Calculated properties

A (111)-oriented surface of L12 Pt<sub>3</sub>Zn (t<sub>film</sub> = 11.2 Å) was studied in PBEsol, where its surface formation energy equals 1.7 J m-2.

The (11-20) surface of VMoN2 (P-6m2) (8.5 Å film) was studied in LDA (remark: doubtful: it includes the strain energy of another functional's geometry), where its surface formation energy equals 2.8 J m-2.

A (100)-oriented surface of tetragonal As<sub>2</sub>CaNi<sub>2</sub> (I4/mmm) (t<sub>film</sub> = 4.1 Å) was studied in MACE-MPA-0 (machine-learned potential), where its surface formation energy equals 0.8 J m-2.

Within LDA, a (0001)-oriented surface of rhombohedral gallium phosphide (GaP) (R-3m) (t<sub>film</sub> = 6.4 Å) (remark: doubtful: it includes the strain energy of another functional's geometry) is found to have a surface formation energy of 1.2 J m-2. Experimentally, GaP (zinc-blende, F-43m) has a surface energy of 1.9 J/m² ((110) face).

Within MACE-MPA-0 (machine-learned potential), a (100)-oriented surface of monoclinic NiPd (C2/m) (t<sub>film</sub> = 8.7 Å) is found to have a surface formation energy of 1.6 J m-2.

A (10-10)-oriented surface of 6H-zinc sulphide (t<sub>film</sub> = 4.4 Å) was studied in LDA (remark: doubtful: it includes the strain energy of another functional's geometry), where its surface formation energy equals 1.1 J m-2.

The (010) surface of TiWAl6 (C2/m) (5.7 Å film) was studied in MACE-MPA-0 (machine-learned potential), where its surface formation energy equals 1.8 J m-2.

A (001)-oriented surface of monoclinic hafnia (P2<sub>1</sub>/c) (t<sub>film</sub> = 13.1 Å) was studied in r2SCAN, where its surface formation energy equals 1.7 J m-2.

Within MACE-MPA-0 (machine-learned potential), a (11-20)-oriented surface of trigonal AuPdSn<sub>2</sub> (P-3m1) (t<sub>film</sub> = 6.2 Å) is found to have a surface formation energy of 0.7 J m-2.

Within MACE-MPA-0 (machine-learned potential), the (100) surface of HfZrO4 (Cmmm) (3.4 Å film) is found to have a surface formation energy of 1.6 J m-2.

Within MACE-MPA-0 (machine-learned potential), the (0001) surface of ilmenite-type LiNbO3 (R-3) (9.4 Å film) is found to have a surface formation energy of 0.4 J m-2.

The (010) surface of TaVO5 (P21/m) (7.5 Å film) was studied in PET-MAD-S 1.6 (machine-learned potential), where its surface formation energy equals 0.6 J m-2.

Within PET-OMat-S (machine-learned potential), a (11-20)-oriented surface of layered alpha-lithium aluminum oxide (t<sub>film</sub> = 4.2 Å) is found to have a surface formation energy of 2.1 J m-2.

Within LDA, a (110)-oriented surface of tetragonal Pb<sub>2</sub>Se<sub>2</sub>SnTe (I4/mmm) (t<sub>film</sub> = 9.2 Å) is found to have a surface formation energy of 0.4 J m-2.

Within PBE, a (010)-oriented surface of monoclinic NbO<sub>5</sub>Ta (P2<sub>1</sub>/m) (t<sub>film</sub> = 7.7 Å) (remark: doubtful: it includes the strain energy of another functional's geometry) is found to have a surface formation energy of 0.6 J m-2.

Within PBE, a (11-20)-oriented surface of γ-molybdenum monocarbide (P-6m2) (t<sub>film</sub> = 4.4 Å) is found to have a surface formation energy of 3.4 J m-2.

The (11-20) surface of HgSbTe2 (P-6m2) (10.3 Å film) was studied in PBE (remark: doubtful), where its surface formation energy equals 0.0 J m-2.

The (11-20) surface of InGaMgO4 (R3m) (5.0 Å film) was studied in PBE (remark: doubtful: it includes the strain energy of another functional's geometry), where its surface formation energy equals 1.2 J m-2.

The (100) surface of VNbSe4 (Cmmm) (13.0 Å film) was studied in PBEsol, where its surface formation energy equals 0.5 J m-2.

Within PET-OMat-S (machine-learned potential), a (11-20)-oriented surface of hexagonal Br<sub>2</sub>PRbTi (P-6m2) (t<sub>film</sub> = 6.3 Å) is found to have a surface formation energy of 0.1 J m-2.

Within LDA, the (11-20) surface of CdGeN2 (R3m) (6.7 Å film) (remark: doubtful: it includes the strain energy of another functional's geometry) is found to have a surface formation energy of 0.9 J m-2.

Within vdW-DF, a (11-20)-oriented surface of rhombohedral Al<sub>2</sub>NP (R3m) (t<sub>film</sub> = 5.2 Å) (remark: doubtful: it includes the strain energy of another functional's geometry) is found to have a surface formation energy of 0.9 J m-2.

Within PBE, a (11-20)-oriented surface of rhombohedral AuGaLi<sub>4</sub>Mg<sub>2</sub> (R3m) (t<sub>film</sub> = 11.5 Å) is found to have a surface formation energy of 0.8 J m-2.

A (100)-oriented surface of tetragonal BaGeMg (P4/nmm) (t<sub>film</sub> = 11.6 Å) was studied in PBEsol, where its surface formation energy equals 0.8 J m-2.

Within r2SCAN, a (0001)-oriented surface of hexagonal Mg<sub>3</sub>Sn (P6<sub>3</sub>/mmc) (t<sub>film</sub> = 5.2 Å) is found to have a surface formation energy of 0.6 J m-2.

Within PBEsol+D3(BJ), a (010)-oriented surface of orthorhombic ordered Ga<sub>0.5</sub>Al<sub>0.5</sub>As (Pmc2<sub>1</sub>) (t<sub>film</sub> = 13.8 Å) (remark: doubtful: it includes the strain energy of another functional's geometry) is found to have a surface formation energy of 1.0 J m-2.

Within MACE-MPA-0 (machine-learned potential), a (001)-oriented surface of orthorhombic ordered W<sub>0.6</sub>Mo<sub>0.4</sub>Si<sub>2</sub> (Fmmm) (t<sub>film</sub> = 11.4 Å) is found to have a surface formation energy of 2.0 J m-2.

A (001)-oriented surface of rutile molybdenum dioxide (t<sub>film</sub> = 4.7 Å) was studied in MACE-MPA-0 (machine-learned potential), where its surface formation energy equals 1.8 J m-2.

A (001)-oriented surface of orthorhombic Hf<sub>2</sub>N<sub>3</sub>Nb (Immm) (t<sub>film</sub> = 14.2 Å) was studied in PBEsol, where its surface formation energy equals 3.0 J m-2.

A (111)-oriented surface of cubic Al<sub>3</sub>Rh (Pm-3m) (t<sub>film</sub> = 11.1 Å) was studied in WC (remark: doubtful: it includes the strain energy of another functional's geometry), where its surface formation energy equals 0.8 J m-2.

Within r2SCAN, the (001) surface of PdTe2 (Pa-3) (16.7 Å film) is found to have a surface formation energy of 0.3 J m-2.

Within PET-OMAD-S (machine-learned potential), the (010) surface of MgSc2GeO6 (P21/c) (5.3 Å film) is found to have a surface formation energy of 1.4 J m-2.